Calculated properties

β-Si3N4(0001) with 6.0 NH2 and 6.0 NH per nm², N atom (in ClH7HfN3Si; bonded to 2 H, Si and Hf) of the adsorbed product of the step Hf-N-H* + SiH2Cl2 → Hf-N-SiH2Cl* + HCl (earlier: HfCl4 binds at N-H and loses Cl as HCl, then NH3 replaces the grafted group's Cl with NH2, releasing HCl (three times)), coverage 0.67 per nm² by HSE06 ΔSCF on r²SCAN+rVV10 geometries (remark: its lab check passed, but had no case like this; the product may have lower forms) -> nitrogen 1s ionisation energy referred to the adsorbate-free surface's vacuum level after calibration against a single measured line 402.01 eV, ΔBE(N 1s) vs. the substrate peak 1.58 eV
amorphous HfO2 with 6.7 OH per nm², N atom (in C11H24HfN3; bonded to 2 C and Hf; one of 2 alike) of reacted HfCp(NMe2)3 (split into C9H17HfN2 (on O) and C2H7N (with H from the slab, with no bond to the surface)), coverage 0.84 per nm² by HSE06 ΔSCF on r²SCAN+rVV10 geometries (remark: its lab check passed, but had no case like this; one small patch, and a learned potential made the glass; other products may be lower) -> nitrogen 1s ionisation energy referred to the adsorbate-free surface's vacuum level after calibration against a single measured line 401.39 eV
amorphous SiO$_2$ surface with OH at an areal density of 4.1 nm⁻², N atom (in a molecule with no bond to the surface; bonded to 2 C and Zr; accepting an H bond from O; one of 4 alike) of intact adsorbed Zr(NEtMe)4, adsorbed at an areal density of 0.69/nm² by PBEsol ΔSCF on r²SCAN+rVV10 geometries (remark: its lab check passed, but had no case like this; one small patch, and a learned potential made the glass; the surface is metastable, as it has a lower form; at best metastable, as a reacted form is lower) -> nitrogen 1s ionisation energy referred to the adsorbate-free surface's vacuum level after calibration against a single measured line 403.53 eV
Ru(0001) (clean surface), N atom (in N2; bonded to N) of reacted N2O (split into N2 (on Ru) and O (on Ru)), adsorbed at an areal density of 0.99/nm² by RPBE ΔSCF on r²SCAN+rVV10 geometries (remark: other products may be lower) -> N 1s BE (vs. E$_F$, one-point calibration to experiment) 398.57 eV
bare Cu(111), N atom (bonded to 3 C; one of 2 alike) of intact adsorbed 1,3-dimethylimidazol-2-ylidene, coverage 1.14 per nm² by PBEsol ΔSCF on r²SCAN+rVV10 geometries (remark: its lab check passed, but had no case like this; the hole is probably overscreened in this small cell) -> N 1s BE (vs. E$_F$, one-point calibration to experiment) 401.04 eV
amorphous HfO2 between TiN(001) electrodes with 5.2 more O per nm², N atom (bonded to 5 Ti at 2.04 to 2.17 Å; in the electrode's outer plane) in a stack by LAK ΔSCF on r²SCAN geometries (remark: atoms' shifts narrowly missed their lab check; one small model of the interface; the stack has a lower, rebuilt form) -> N 1s BE (vs. E$_F$, calibrated to one measured line) 396.30 eV, N 1s core-level shift relative to the mean binding energy inside the electrode -0.94 eV
bare α-Al2O3(0001), N atom (bonded to 2 C and Si, and to Al of the surface; one of 2 alike) of intact adsorbed SiH2(NEt2)2, coverage 0.73 per nm² by r²SCAN ΔSCF on r²SCAN+rVV10 geometries (remark: its lab check passed, but had no case like this; partly dissociated, with a bond stretched by over 18%) -> nitrogen 1s ionisation energy referred to the adsorbate-free surface's vacuum level after calibration against a single measured line 403.42 eV
amorphous InGaZnO$_4$ surface with OH at an areal density of 6.9 nm⁻², N atom (in C10H31N5Ta; bonded to H, 2 C and Ta; donating an H bond to O) of reacted Ta(NMe2)5 (turned into C10H31N5Ta (with H from the slab, on Ga and O)), adsorbed at an areal density of 0.86/nm² by r²SCAN ΔSCF on r²SCAN+rVV10 geometries (remark: its lab check passed, but had no case like this; one small patch, and a learned potential made the glass; the surface is metastable, as it has a lower form; other products may be lower) -> nitrogen 1s ionisation energy referred to the adsorbate-free surface's vacuum level after calibration against a single measured line 403.86 eV
p(2×1)-O/Mo(110) (0.5 ML, threefold hollow), N atom (bonded to 2 H, and to 2 Mo of the surface) of intact adsorbed NH2, adsorbed at an areal density of 0.89/nm² by r²SCAN ΔSCF on r²SCAN+rVV10 geometries -> N 1s BE (vs. E$_F$, one-point calibration to experiment) 398.02 eV
AlN(10-10) slab with each top Al terminated by a single NH$_2$ and each top N by a single H, surface N atom (bonded to 2 H and Al; accepting 2 H bonds from N, donating an H bond to N; level with the surface's top heavy atom; one of 6 alike) by r²SCAN ΔSCF on r²SCAN+rVV10 geometries (remark: its lab check passed, but had no case like this) -> N 1s core ionization energy (vacuum-level reference, calibrated using one measured peak) 401.86 eV, ΔBE(N 1s) vs. the substrate peak 1.00 eV, initial-state component of the N 1s binding energy shift with respect to the substrate line -0.10 eV, screening component of the substrate-referenced nitrogen 1s binding-energy shift 1.10 eV